DFT results

S-As glass (45 at.% As, balance S) by r2SCAN+rVV10 (remark: a learned potential made the glass) -> cv (harmonic, 500 K) 0.468 J g⁻¹ K⁻¹, cv (harmonic, 600 K) 0.474 J g⁻¹ K⁻¹